compound, symmetry, functional, formation energy [eV/atom]
MoRu₃, #59, DFT-r2SCAN, 0.01
Rb2TaBr6, Fm-3m, r²SCAN+rVV10, -1.51
ScRhGaAl₄, #123, DFT-r2SCAN, -0.68
Zn₃Ni₄Sb₂O₁₂, #15, r²SCAN+U, -1.55